Calculated properties

Task: estimate the HSE06 result for a neutral Mo_i center in triclinic W2Mo2STe7 in P1 (24-atom supercell, referenced to the pure elements) (remark: doubtful: it includes the strain energy of another functional's geometry).
Answer: defect formation energy 2.99 eV

Task: estimate the HSE06 result for the (001) orthorhombic thallium manganese chloride surface in Pnma (14.4 Å thick layer).
Answer: calculated band gap 3.62 eV